Calculated properties

| crystal | system | functional | remark | result |
|---|---|---|---|---|
| bare, unpassivated (001) surface of the monoclinic polymorph of HfO2 | surface Hf atom (bonded to 5 O, and to O of the adsorbate; 1.3 Å below the adsorbate-free surface's top heavy atom) beside intact adsorbed Mo(CO)6, coverage 0.95 per nm² | HSE06 ΔSCF on r2SCAN+rVV10 geometries | its lab check passed, but had no case like this; the surface is metastable, as it has a lower form; its calibration, in a metal, may not carry over; a bond of the surface opens; less sure for a transition metal in a compound | EB(Hf 4f7/2) (adsorbate-free surface E_vac = 0, calibrated to one experimental line) 22.02 eV |
| amorphous oxide of Ga and Zn in the atomic ratio 2:1 | O atom (bonded to 3 Ga at 1.81 to 2.05 Å), defect-free, quenched sample 5 | HSE06 on r2SCAN geometries | such values missed their lab check; a learned potential made the glass | ¹⁷O quadrupolar coupling constant C_Q 4.60 MHz |